DFT results

compound  theory  closest Al(ads)–Cu(surf) contact [angstrom]  shortest Al_ads–Al_surf distance [angstrom]  closest Cl(ads)–Al(surf) contact [angstrom]  r(Al–C) within the adsorbate [angstrom]  longest intra-adsorbate C-C bond length [angstrom]  longest intra-adsorbate Al-Cl bond length [angstrom]
AlCpCl2 adsorbed on Al/Cu-terminated η2-CuAl(001) (axes b < c < a)  rev-vdW-DF2  2.31  2.96  2.44  2.08  1.46  2.32